Simulation summary

At the r²SCAN+rVV10 level, SiH2(NHtBu)2 adsorbed on hydroxylated α-Al2O3(0001), with 15.3 bridging OH per nm² (molecular adsorption, coverage 0.73 nm⁻²) shows a net Bader charge of the adsorbate of 0.02 e and a ΔE_vac on adsorption of 0.04 eV.

At the r²SCAN+rVV10 level, TiCl4 adsorbed on zinc-blende ZnS(110), with one H2S for each top Zn, a third of them split into SH and H (coverage 0.82 per nm², intact) shows a net Bader charge of the adsorbate of -0.17 e and a ΔE_vac on adsorption of 0.72 eV.

At the r²SCAN+rVV10 level, atomic bromine on an amorphous HfO₂ surface with 6.7 OH groups per nm² (coverage of 0.84 nm⁻²) (remark: the gap nearly closes, so it's sensitive to the cell and method; one small patch, and a learned potential made the glass) shows a net Bader charge of the adsorbate of -0.74 e, a ΔE_vac on adsorption of 0.98 eV and an adsorbate magnetic moment, Hirshfeld spin analysis, magnitude of 0.00 μB.

According to rev-vdW-DF2, cyclo[C(C(C)2)CHCHC(CH2)CHCH] adsorbed on Ru(0001) has a net Bader charge of the adsorbate of -1.38 e, an adsorption-induced work function change at a coverage of one adsorbate per 1.59 nm² of -0.61 eV and a top harmonic vibrational frequency of the adsorbed species of 3078 cm⁻¹.

According to r²SCAN+rVV10, W(NtBu)2(NMe2)2 adsorbed on bare Ge(100), with buckled dimers (p(2×2)) (molecular adsorption, coverage 0.39 nm⁻²) has a net Bader charge of the adsorbate of 0.10 e and a ΔE_vac on adsorption of -1.03 eV.

At the r²SCAN+rVV10 level, Ta(NtBu)(NEt2)3 adsorbed on bare cubic TaN(100), distorted (molecular adsorption, coverage 0.43 nm⁻²) (remark: the thin slab distorts; the surface is metastable, as it has a lower form) shows a net Bader charge of the adsorbate of -0.48 e and a ΔΦ of -0.89 eV.

At the rev-vdW-DF2 level, SiH₂Cl adsorbed on the Mo(110) surface (remark: some starts fell apart, so it may be short-lived) shows a net Bader charge of the adsorbate of -0.60 e, an adsorption-induced work function change at a coverage of one adsorbate per 1.12 nm² of 0.14 eV and a top harmonic vibrational frequency of the adsorbed species of 1477 cm⁻¹.

According to rev-vdW-DF2, Rh(CH₂CHCHCH₂) adsorbed on the Rh(111) surface has a net Bader charge of the adsorbate of 0.02 e, an adsorption-induced work function change at a coverage of one adsorbate per 1.01 nm² of -0.86 eV and a top harmonic vibrational frequency of the adsorbed species of 3083 cm⁻¹.

According to rev-vdW-DF2, CH₃CH₂CHC adsorbed on the Pt(111) surface has a net Bader charge of the adsorbate of -0.07 e, an adsorption-induced work function change at a coverage of one adsorbate per 1.29 nm² of -0.61 eV and a top harmonic vibrational frequency of the adsorbed species of 3019 cm⁻¹.

According to r²SCAN+rVV10, BCl₃ on clean NiSi(010) (Pnma setting, b the shortest axis) (molecular adsorption, coverage 0.89 nm⁻²) (remark: the thin slab distorts; the surface is metastable, as it has a lower form; at best metastable, as a reacted form is lower in r2SCAN+rVV10) has a net Bader charge of the adsorbate of -1.18 e and a ΔΦ of 0.26 eV.

According to rev-vdW-DF2, adsorbed Ti(CH₂) on Al-terminated Al₃Ti(110) (remark: the program warned about an electronic state) has a net Bader charge of the adsorbate of -0.71 e, an adsorption-induced work function change at a coverage of one adsorbate per 1.4 nm² of -0.21 eV and a top harmonic vibrational frequency of the adsorbed species of 3001 cm⁻¹.

At the r²SCAN+rVV10 level, WCl₅ on clean TiN(100) (molecular adsorption, coverage 0.86 nm⁻²) shows a net Bader charge of the adsorbate of -1.29 e, a ΔΦ of 2.15 eV and an adsorbate magnetic moment, Hirshfeld spin analysis, magnitude of 1.33 μB.